Simulation summary

ZnMo2O7 in P21, electrons | HSE06+SOC | thermopower S with 1e+18 carriers/cm³ at 600 K: -787 μV K⁻¹ | thermopower S with 1e+19 carriers/cm³ at 600 K: -588 μV K⁻¹ | thermopower S with 1e+20 carriers/cm³ at 600 K: -390 μV K⁻¹ | thermopower S with 1e+21 carriers/cm³ at 600 K: -192 μV K⁻¹
AgHg2BSe4 in I-4, tetragonal, electrons in the conduction band | r²SCAN+SOC (remark: The undoped crystal's own electrons and holes change the coefficient by 10 μV/K or more up to 10¹⁸ per cm³ at 600 K and up to 10¹⁹ at 900 K, and the second set's often at heavier doping and lower temperature too. Those values hang on the gap, and on giving electrons and holes the same relaxation time. r2SCAN usually makes a gap too narrow. HSE06 gives these bands a gap of 0.59 eV) | thermopower S with 1e+18 carriers/cm³ at 600 K: -108 μV K⁻¹ | thermopower S with 1e+19 carriers/cm³ at 600 K: -91 μV K⁻¹
Ge2Ta2O7 in Cmc21, holes | HSE06+SOC | thermopower S with 1e+18 carriers/cm³ at 600 K: 678 μV K⁻¹ | thermopower S with 1e+19 carriers/cm³ at 600 K: 480 μV K⁻¹ | thermopower S with 1e+20 carriers/cm³ at 600 K: 284 μV K⁻¹ | thermopower S with 1e+21 carriers/cm³ at 600 K: 124 μV K⁻¹
vacancy-ordered double perovskite Cs2TeCl6 in Fm-3m, cubic, holes | HSE06+SOC | thermopower S with 1e+18 carriers/cm³ at 600 K: 756 μV K⁻¹ | thermopower S with 1e+19 carriers/cm³ at 600 K: 557 μV K⁻¹ | thermopower S with 1e+20 carriers/cm³ at 600 K: 358 μV K⁻¹ | thermopower S with 1e+21 carriers/cm³ at 600 K: 154 μV K⁻¹
Ga2TeS2 in I41md, holes | HSE06+SOC | thermopower S with 1e+18 carriers/cm³ at 600 K: 724 μV K⁻¹ | thermopower S with 1e+19 carriers/cm³ at 600 K: 526 μV K⁻¹ | thermopower S with 1e+20 carriers/cm³ at 600 K: 335 μV K⁻¹ | thermopower S with 1e+21 carriers/cm³ at 600 K: 165 μV K⁻¹
SrPdP2O7 in Imma, electrons | HSE06+SOC (remark: The electrons are so heavy that they may hop rather than move in bands, which the calculation assumes) | thermopower S with 1e+18 carriers/cm³ at 600 K: -742 μV K⁻¹ | thermopower S with 1e+19 carriers/cm³ at 600 K: -543 μV K⁻¹ | thermopower S with 1e+20 carriers/cm³ at 600 K: -345 μV K⁻¹ | thermopower S with 1e+21 carriers/cm³ at 600 K: -144 μV K⁻¹
cubic CsSnCl3 in Pm-3m, holes | HSE06+SOC | thermopower S with 1e+18 carriers/cm³ at 600 K: 288 μV K⁻¹ | thermopower S with 1e+19 carriers/cm³ at 600 K: 122 μV K⁻¹
Ba2SnTe2S2 in P2_1/m, monoclinic, holes | r²SCAN+SOC (remark: The undoped crystal's own electrons and holes change the coefficient by 10 μV/K or more up to 10¹⁸ per cm³ at 900 K, and the second set's often at heavier doping and lower temperature too. Those values hang on the gap, and on giving electrons and holes the same relaxation time. r2SCAN usually makes a gap too narrow. HSE06 gives these bands a gap of 1.30 eV) | thermopower S with 1e+18 carriers/cm³ at 600 K: 531 μV K⁻¹ | thermopower S with 1e+19 carriers/cm³ at 600 K: 335 μV K⁻¹ | thermopower S with 1e+20 carriers/cm³ at 600 K: 159 μV K⁻¹ | thermopower S with 1e+21 carriers/cm³ at 600 K: 42 μV K⁻¹
Y2MoSiO8 in I-4, holes | HSE06+SOC (remark: The holes are so heavy that they may hop rather than move in bands, which the calculation assumes) | thermopower S with 1e+18 carriers/cm³ at 600 K: 865 μV K⁻¹ | thermopower S with 1e+19 carriers/cm³ at 600 K: 666 μV K⁻¹ | thermopower S with 1e+20 carriers/cm³ at 600 K: 468 μV K⁻¹ | thermopower S with 1e+21 carriers/cm³ at 600 K: 268 μV K⁻¹
Rb2KScF6 in I4/m, tetragonal, electrons in the conduction band | r²SCAN+SOC | thermopower S with 1e+18 carriers/cm³ at 600 K: -505 μV K⁻¹ | thermopower S with 1e+19 carriers/cm³ at 600 K: -309 μV K⁻¹ | thermopower S with 1e+20 carriers/cm³ at 600 K: -133 μV K⁻¹ | thermopower S with 1e+21 carriers/cm³ at 600 K: -42 μV K⁻¹
EuGe2-type CaSi2, holes | r²SCAN+SOC (remark: The undoped crystal's own electrons and holes change the coefficient by 10 μV/K or more up to 10²¹ per cm³ at 300 K, up to 10²¹ at 600 K and up to 10²¹ at 900 K, and the second set's often at heavier doping and lower temperature too. Those values, of which some even have their sign reversed, hang on the overlap, and on giving electrons and holes the same relaxation time. r2SCAN can close a real gap) | thermopower S with 1e+18 carriers/cm³ at 600 K: -22 μV K⁻¹ | thermopower S with 1e+19 carriers/cm³ at 600 K: -22 μV K⁻¹ | thermopower S with 1e+20 carriers/cm³ at 600 K: -22 μV K⁻¹ | thermopower S with 1e+21 carriers/cm³ at 600 K: -17 μV K⁻¹
MgZn2(AsO4)2 in P2_1/c, monoclinic, electrons in the conduction band | r²SCAN+SOC | thermopower S with 1e+18 carriers/cm³ at 600 K: -463 μV K⁻¹ | thermopower S with 1e+19 carriers/cm³ at 600 K: -268 μV K⁻¹ | thermopower S with 1e+20 carriers/cm³ at 600 K: -103 μV K⁻¹